Simulation summary

Q: What does PBE0-D3(BJ) on r2SCAN+rVV10 geometries give for the reaction Si-F + H2 → Si-H + HF of one molecule with one Si-F bond in fluorosilicate glass (SiOF) with 7 atomic percent fluorine (model composition Si36F8O68) (attack at a single representative 1.58 Å bond, on a four-coordinate Si with F at 1.58 Å and O at 1.61, 1.61 and 1.61 Å, departing F bound to 1 Si) (remark: the glass is a bond-switching model)?
A: The theoretical E_g (Γ point, unreacted cell without the molecule) is 8.45 eV, the theoretical E_g (supercell, Γ, pre-reaction complex) is 8.49 eV, the theoretical electronic gap of the cell at k = 0 in the transition state (TS) is 8.47 eV and the theoretical Γ-point electronic gap of the cell in the reaction's final state is 8.49 eV.

Task: estimate the PBE0-D3(BJ) on r2SCAN+rVV10 geometries result for the reaction Ta-N + HF → Ta-F + H-N of one molecule with one Ta-N bond in vitreous Ta3N5 (scission of a representative 1.91 Å bond, with 5 N around the attacked tantalum and 3 Ta around the leaving nitrogen, whose other bonds lie 118° and 127° from it) (remark: a learned potential made the glass; the molecule splits at another bond first; the attacked bond doesn't fully break).
Answer: theoretical Γ-point electronic gap of the cell in the reaction's final state 2.96 eV

Q: What does PBE0-D3(BJ) on r2SCAN+rVV10 geometries give for the reaction B-N + HF → B-F + H-N of one molecule with one B-N bond in amorphous sp²-bonded BN (at one 1.48 Å bond picked for a low transition state, with the attacked B bonded to 3 N, and the leaving N to 3 B at angles of 102° and 143° to the bond) (remark: the glass is a bond-switching model)?
A: The theoretical E_g (Γ point, unreacted cell without the molecule) is 4.21 eV, the theoretical E_g (supercell, Γ, pre-reaction complex) is 4.11 eV and the theoretical Γ-point electronic gap of the cell in the reaction's final state is 4.29 eV.

Q: What does PBE0-D3(BJ) on r2SCAN+rVV10 geometries give for the reaction Si-Si + H2 → Si-H + H-Si of one molecule with one Si-Si bond in hydrogenated amorphous silicon carbide (SiC:H) with 42% H (modelled as Si40C44H60) (at one 2.41 Å bond picked as typical, with the attacked Si bonded to 3 C and 1 Si, and the leaving Si to 3 C and 1 Si at angles of 100°, 104° and 118° to the bond) (remark: the glass is a bond-switching model; the highest of 4 saddles; the search may have missed a lower form)?
A: The theoretical electronic gap of the cell at k = 0 in the transition state (TS) is 3.16 eV.

Q: What does PBE0-D3(BJ) on r2SCAN+rVV10 geometries give for the reaction Si-N + NH3 → Si-NH2 + H-N of one molecule with one Si-N bond in silicon-rich a-SiN:H ([H] = 13 at.%, cell composition Si52N56H16) (scission of a representative 1.75 Å bond, with 4 N around the attacked silicon and 3 Si around the leaving nitrogen, whose other bonds lie 118° and 127° from it) (remark: the glass is a bond-switching model; the attacked bond doesn't fully break)?
A: The theoretical Γ-point electronic gap of the cell in the reaction's final state is 4.05 eV.

Q: What does PBE0-D3(BJ) on r2SCAN+rVV10 geometries give for the reaction La-O + H2O → La-OH + H-O of one molecule with one La-O bond in vitreous LaAlO3 (one typical site: 2.48 Å bond, attacked La with 8 O neighbors, leaving O with 4 La neighbors, angles to the bond 94°, 98° and 147°) (remark: a learned potential made the glass)?
A: The theoretical E_g (Γ point, unreacted cell without the molecule) is 6.00 eV and the theoretical E_g (supercell, Γ, pre-reaction complex) is 5.87 eV.

Task: estimate the PBE0-D3(BJ) on r2SCAN+rVV10 geometries result for the reaction Si-N + HF → Si-F + H-N of one molecule with one Si-N bond in amorphous SiCN:H with a hydrogen content of 21 at.% (simulation cell Si46N32C26H28) (for one typical Si–N bond of length 1.79 Å, Si bound to 3 N and 1 C, departing N bound to 3 Si, Si–N–Si angles of 116° and 120° to this bond) (remark: the glass is a bond-switching model; this glass's gap and easiest reactions may be those of defects; the attacked bond doesn't fully break).
Answer: theoretical Γ-point electronic gap of the cell in the reaction's final state 4.66 eV

Q: What does PBE0-D3(BJ) on r2SCAN+rVV10 geometries give for the reaction Al-O + H2 → Al-H + H-O of one molecule with one Al-O bond in amorphous Al2O3 (at one 1.72 Å bond picked for a low transition state, with the attacked Al bonded to 4 O, and the leaving O to 3 Al at angles of 127° and 148° to the bond) (remark: a learned potential made the glass; the attacked bond doesn't fully break)?
A: The theoretical Γ-point electronic gap of the cell in the reaction's final state is 6.01 eV.

Task: estimate the PBE0-D3(BJ) on r2SCAN+rVV10 geometries result for the reaction Sn-O + HF → Sn-F + H-O of one molecule with one Sn-O bond in vitreous SnO2 (for one 2.05 Å Sn–O bond chosen for its low-energy transition state, attacked Sn coordinated by 5 O, leaving O by 3 Sn, Sn–O–Sn angles 106° and 126° to that bond) (remark: a learned potential made the glass).
Answer: theoretical E_g (Γ point, unreacted cell without the molecule) 3.08 eV

Q: What does PBE0-D3(BJ) on r2SCAN+rVV10 geometries give for the reaction Si-O + HCl → Si-Cl + H-O of one molecule with one Si-O bond in phosphorus-doped oxide (PSG) with 1 P per 8 Si (Si32P4O74 cell) (single typical site: bond length 1.63 Å, Si under attack with 4 O neighbors, departing O with 2 Si neighbors and a bond angle of 156°) (remark: the glass is a bond-switching model; the highest of 3 saddles; a higher saddle may lie on the way)?
A: The theoretical electronic gap of the cell at k = 0 in the transition state (TS) is 7.07 eV.

Q: What does PBE0-D3(BJ) on r2SCAN+rVV10 geometries give for the reaction Si-CH3 + H2O → Si-OH + CH4 of one molecule with one Si-CH3 bond in organosilicate glass (SiCOH) with two methyl groups to three Si (modelled as Si27C18O45H54) (at one 1.84 Å bond picked for a low product, with the attacked Si bonded to 3 O and 1 C, and the leaving C to 3 H and 1 Si at angles of 107°, 112° and 113° to the bond) (remark: the glass is a bond-switching model)?
A: The theoretical E_g (Γ point, unreacted cell without the molecule) is 7.91 eV, the theoretical E_g (supercell, Γ, pre-reaction complex) is 7.94 eV, the theoretical electronic gap of the cell at k = 0 in the transition state (TS) is 7.49 eV and the theoretical Γ-point electronic gap of the cell in the reaction's final state is 7.92 eV.

Q: What does PBE0-D3(BJ) on r2SCAN+rVV10 geometries give for the reaction Ta-O + H2O → Ta-OH + H-O of one molecule with one Ta-O bond in vitreous Ta2O5 (scission of a representative 2.05 Å bond, with 6 O around the attacked tantalum and 3 Ta around the leaving oxygen, whose other bonds lie 108° and 124° from it) (remark: a learned potential made the glass; the attacked bond doesn't fully break)?
A: The theoretical Γ-point electronic gap of the cell in the reaction's final state is 5.54 eV.

Task: estimate the PBE0-D3(BJ) on r2SCAN+rVV10 geometries result for the reaction Si-N + H2O → Si-OH + H-N of one molecule with one Si-N bond in amorphous SiCN:H with a hydrogen content of 39 at.% (simulation cell Si36N22C28H54) (for one typical Si–N bond of length 1.77 Å, Si bound to 1 N and 3 C, departing N bound to 3 Si, Si–N–Si angles of 113° and 119° to this bond) (remark: the glass is a bond-switching model).
Answer: theoretical E_g (Γ point, unreacted cell without the molecule) 5.49 eV, theoretical E_g (supercell, Γ, pre-reaction complex) 5.49 eV, theoretical electronic gap of the cell at k = 0 in the transition state (TS) 5.47 eV and theoretical Γ-point electronic gap of the cell in the reaction's final state 5.53 eV

Task: estimate the PBE0-D3(BJ) on r2SCAN+rVV10 geometries result for the reaction Si-CH3 + H2 → Si-H + CH4 of one molecule with one Si-CH3 bond in organosilicate glass (SiCOH) with one methyl group to each Si (modelled as Si22C22O33H66) (at one 1.85 Å bond picked for a low transition state, with the attacked Si bonded to 2 O and 2 C, and the leaving C to 3 H and 1 Si at angles of 111°, 111° and 113° to the bond) (remark: the glass is a bond-switching model).
Answer: theoretical E_g (Γ point, unreacted cell without the molecule) 7.66 eV, theoretical E_g (supercell, Γ, pre-reaction complex) 7.77 eV, theoretical electronic gap of the cell at k = 0 in the transition state (TS) 6.36 eV and theoretical Γ-point electronic gap of the cell in the reaction's final state 7.74 eV

Task: estimate the PBE0-D3(BJ) on r2SCAN+rVV10 geometries result for the reaction Y-O + HF → Y-F + H-O of one molecule with one Y-O bond in vitreous Y2O3 (one scissile bond of 3.91 Å picked for a low-energy TS, attacked Y centre bearing 5 O, departing O bearing 3 Y at 81°, 89° and 136° to the scissile bond) (remark: a learned potential made the glass).
Answer: theoretical E_g (Γ point, unreacted cell without the molecule) 5.98 eV

Q: What does r2SCAN+rVV10 give for the reaction Si-O + HF → Si-F + H-O of one molecule with one Si-O bond in amorphous SiO2 of low density (at one 1.62 Å bond picked as typical, with the attacked Si bonded to 4 O, and the leaving O to 2 Si at an angle of 129° to the bond) (remark: the glass is a bond-switching model)?
A: The theoretical E_g (Γ point, unreacted cell without the molecule) is 6.31 eV, the theoretical E_g (supercell, Γ, pre-reaction complex) is 6.39 eV, the theoretical electronic gap of the cell at k = 0 in the transition state (TS) is 6.26 eV and the theoretical Γ-point electronic gap of the cell in the reaction's final state is 6.28 eV.

Q: What does r2SCAN+rVV10 give for the reaction B-N + HF → B-F + H-N of one molecule with one B-N bond in amorphous SiBCN with 8 at.% H (Si28B24N54C8H10 model) (attack at B with 3 N nearest neighbors, breaking a typical 1.46 Å bond to N, which has 1 B and 2 Si neighbors and bond angles of 81° and 83° with that bond) (remark: the glass is a bond-switching model; this glass's gap and easiest reactions may be those of defects; the highest of 2 saddles; a higher saddle may lie on the way)?
A: The theoretical electronic gap of the cell at k = 0 in the transition state (TS) is 2.68 eV.

Q: What does PBE0-D3(BJ) on r2SCAN+rVV10 geometries give for the reaction Si-N + NH3 → Si-NH2 + H-N of one molecule with one Si-N bond in amorphous SiOCN with 11 at.% H (Si40O40N18C10H14 model) (one typical scissile bond of 1.73 Å, first coordination shell of the attacked Si: 2 O, 1 N, 1 C, of the leaving N: 3 Si at 116° and 118° from the bond) (remark: the glass is a bond-switching model)?
A: The theoretical E_g (Γ point, unreacted cell without the molecule) is 6.46 eV and the theoretical E_g (supercell, Γ, pre-reaction complex) is 6.41 eV.

Q: What does PBE0-D3(BJ) on r2SCAN+rVV10 geometries give for the reaction Ti-O + H2 → Ti-H + H-O of one molecule with one Ti-O bond in amorphous TiO2 (at one 1.92 Å bond picked as typical, with the attacked Ti bonded to 6 O, and the leaving O to 3 Ti at angles of 102° and 160° to the bond) (remark: a learned potential made the glass; reducing the cations instead may be far more favourable; the attacked bond doesn't fully break)?
A: The theoretical electronic gap of the cell at k = 0 in the transition state (TS) is 4.18 eV and the theoretical Γ-point electronic gap of the cell in the reaction's final state is 4.28 eV.

Q: What does PBE0-D3(BJ) on r2SCAN+rVV10 geometries give for the reaction Si-O + NH3 → Si-NH2 + H-O of one molecule with one Si-O bond in SiO2 (amorphous, Si:OH = 6:1, model formula Si36O75H6) (single typical site: bond length 1.62 Å, Si under attack with 4 O neighbors, departing O with 2 Si neighbors and a bond angle of 137°) (remark: the glass is a bond-switching model)?
A: The theoretical E_g (Γ point, unreacted cell without the molecule) is 8.32 eV, the theoretical E_g (supercell, Γ, pre-reaction complex) is 6.68 eV, the theoretical electronic gap of the cell at k = 0 in the transition state (TS) is 6.83 eV and the theoretical Γ-point electronic gap of the cell in the reaction's final state is 7.23 eV.

Task: estimate the PBE0-D3(BJ) on r2SCAN+rVV10 geometries result for the reaction Si-C + H2O → Si-OH + H-C of one molecule with one Si-C bond in amorphous Si42C10O64 cell representing H-free SiOC with 9 at.% C (for a single site chosen for its low-energy transition state, bond length 2.05 Å, the Si under attack bound to 2 O and 2 C and the departing C to 4 Si, Si–C–Si angles to the bond 100°, 101° and 113°) (remark: the glass is a bond-switching model).
Answer: theoretical E_g (Γ point, unreacted cell without the molecule) 6.71 eV, theoretical E_g (supercell, Γ, pre-reaction complex) 6.71 eV, theoretical electronic gap of the cell at k = 0 in the transition state (TS) 5.47 eV and theoretical Γ-point electronic gap of the cell in the reaction's final state 6.79 eV

Q: What does PBE0-D3(BJ) on r2SCAN+rVV10 geometries give for the reaction Si-O + HF → Si-F + H-O of one molecule with one Si-O bond in vitreous Si2N2O (at a typical Si–O–Si linkage of 122°, breaking bond 1.61 Å, target Si bonded to 3 O and 1 N, leaving O to 2 Si) (remark: a learned potential made the glass)?
A: The theoretical E_g (Γ point, unreacted cell without the molecule) is 5.91 eV and the theoretical E_g (supercell, Γ, pre-reaction complex) is 5.96 eV.

Q: What does PBE0-D3(BJ) on r2SCAN+rVV10 geometries give for the reaction Ge-S + HF → Ge-F + H-S of one molecule with one Ge-S bond in vitreous GeS2 (breaking one 2.25 Å bond, chosen for its low saddle-point energy, between an attacked Ge with 4 S ligands and a leaving S linking 2 Ge at an angle of 104°) (remark: a learned potential made the glass; the highest of 2 saddles; a higher saddle may lie on the way)?
A: The theoretical electronic gap of the cell at k = 0 in the transition state (TS) is 2.16 eV.

Q: What does PBE0-D3(BJ) on r2SCAN+rVV10 geometries give for the reaction Si-O + HF → Si-F + H-O of one molecule with one Si-O bond in Si32C16O48H32 supercell representing OSG (SiCOH) with one CH2 bridge per three oxygen bridges (attack on Si bonded to 3 O and 1 C, cleaving one 1.63 Å bond to O that bridges 2 Si at 138°, site chosen for low TS energy) (remark: the glass is a bond-switching model; the highest of 2 saddles)?
A: The theoretical electronic gap of the cell at k = 0 in the transition state (TS) is 7.16 eV.